{"formula": "wurtzite AlN with Ca on 8.33% of the cation sites and Si on 8.33% of the cation sites", "case": "(0001) film at -3% biaxial strain, one quasi-random Al40Ca4Si4N48 cell", "xc": "DFT-LDA", "remark": "not checked against measurements", "low-frequency dielectric constant for E ⊥ c, clamped cell": 8.35, "static k value along c at fixed strain": 10.00}
{"formula": "wurtzite AlN co-doped with Li (12.5% of cation sites) and P (12.5% of cation sites)", "case": "stress-free, one quasi-random Al36Li6P6N48 cell", "xc": "HSE06 hybrid DFT", "low-frequency dielectric constant for E ⊥ c, clamped cell": 9.29, "static k value along c at fixed strain": 11.11}